Simulation summary

[r2SCAN meta-GGA] iron impurity at the CSL Σ5 (310)[001] symmetric tilt boundary in fcc copper, solute swapped for a Cu atom 3.3 Å from the plane of the boundary, one per 0.81 nm² of boundary area (remark: this method missed its lab check): segregation energy ΔE_seg from a bulk Cu substitutional site (negative if bound) = -0.03 eV